Calculated properties

According to DFT (r2SCAN), Cr diffusing interstitially in V₂N in P3̄1m has a net Bader charge of the Cr atom in the transition state of -0.15 e, a transition-state chromium magnetic moment of 0 μB, a relaxation volume ΔV_rel at the transition state of 13.1 Å^3, a nearest chromium-vanadium distance at the transition state of 2.03 angstrom and a nearest chromium-nitrogen distance at the transition state of 2.06 angstrom.

According to DFT (r2SCAN), Cr diffusing interstitially in Nb₄N₃ in I4/mmm has a net Bader charge of the Cr atom in the transition state of 0.38 e, a transition-state chromium magnetic moment of 0.1 μB, a relaxation volume ΔV_rel at the transition state of 18.7 Å^3, a nearest chromium-nitrogen distance at the transition state of 1.82 angstrom and a nearest chromium-niobium distance at the transition state of 2.08 angstrom.

According to DFT (r2SCAN), vacancy-mediated migration of Cr in Mo₂C in Pbcn (on the Mo site, paired with a V_Mo, axes a < c < b) has a net Bader charge of the Cr atom in the transition state of 0.95 e, a transition-state chromium magnetic moment of 2.24 μB, a relaxation volume ΔV_rel at the transition state of -4.4 Å^3 and a nearest chromium-carbon distance at the transition state of 2.03 angstrom.

According to DFT (r2SCAN), Cr replacing Hf in HfB₂ in P6/mmm has a q_Bader(Cr) of 1.06 e, a local magnetic moment on Cr of 2.66 μB, a V_rel of -3.5 Å^3, a shortest chromium-boron distance of 2.49 angstrom and a shortest chromium-hafnium distance of 3.12 angstrom.